First-principles data

formula; space group; case; theory; remark; surface energy [J/m²]; expt.
cubic ZnTe(110); No. 216; 8.5 Å slab; DFT (PBE); doubtful: it includes the strain energy of another functional's geometry; 0.27; surface energy 0.56 J/m² ((110) face, fracture energy, fracture experiments)
rhombohedral Fe₂O₃(0001); No. 167; 8.8 Å slab; DFT (PBE); doubtful: it includes the strain energy of another functional's geometry; 1.16; Fe2O3 (haematite, R-3c): mean surface energy 1.357 J/m² (surface free energy in vacuo)
alpha-cristobalite GeO₂(100); -; 9.9 Å slab; r2SCAN meta-GGA; doubtful: it includes the strain energy of another functional's geometry; 0.54; -
rhombohedral La₂ScAlO₆(112̄0); No. 148; 8.3 Å slab; MACE-MPA-0 (machine-learned potential); -; 1.01; -